Crystal  System  Theory  Remark  Initial-state In 1s binding-energy shift (relative to its element's mean in the defect-free film) [eV]  Initial-state In 1s binding-energy shift (relative to the same atom without the defect) [eV]
amorphous In-Zn oxide (In:Zn = 5:1)  In atom (bonded to 5 O; 3.42 Å from the defect) at interstitial H (charge -1; as H on metal; nearest metals Zn at 1.7 Å, In at 1.9 Å, In at 2.3 Å, In at 3.1 Å and In at 3.4 Å)  r2SCAN meta-GGA  not checked against measurements; a learned potential made the glass; usually not the lowest form at this charge; without the cell's charged background, about 0.2 eV higher per unit of positive charge; with the core hole its sign may differ  -0.06  -0.01
In2O3 in the amorphous phase  In atom (bonded to 6 O; 3.56 Å from the defect) at an O vacancy with one H 2.8 Å away (charge -1; as H on metal; the missing O was bonded to 4 In; the metals nearest to the vacant site are In at 1.8 Å, In at 2.1 Å, In at 2.1 Å, In at 2.6 Å and In at 3.7 Å)  r2SCAN meta-GGA  not checked against measurements; a learned potential made the glass; it may ionize in a larger cell; metals trap two of the electrons, and in HSE06 such forms are almost never as stable as charge +1; without the cell's charged background, about 0.2 eV higher per unit of positive charge; with the core hole its sign may differ  -0.03  0.16
InGaZnO4 quenched into the amorphous state at 3 K ps⁻¹  In atom (bonded to 5 O; to 4 O without the defect; 3.52 Å from the defect) at an O vacancy holding one H (charge -1; as H on metal; the missing O was bonded to 3 Ga; nearest metals Ga at 1.7 Å, Ga at 2.0 Å, Ga at 2.2 Å, Ga at 3.0 Å and Zn at 3.3 Å)  r2SCAN meta-GGA  not checked against measurements; a learned potential made the glass; metals trap two of the electrons, and in HSE06 such forms are almost never as stable as charge +1; without the cell's charged background, about 0.2 eV higher per unit of positive charge; with the core hole its sign may differ  0.39  -0.28
amorphous In-Ga oxide (In:Ga = 3:1)  In atom (bonded to 5 O; to 6 O without the defect; 3.77 Å from the defect) at an O vacancy (charge +2; the missing O was bonded to 4 In; nearest metals In at 2.2 Å, In at 2.4 Å, In at 2.7 Å, In at 2.7 Å and In at 3.3 Å)  r2SCAN meta-GGA  not checked against measurements; a learned potential made the glass; includes a lasting rearrangement of the glass; without the cell's charged background, about 0.2 eV higher per unit of positive charge; with the core hole its sign may differ  -0.22  -0.14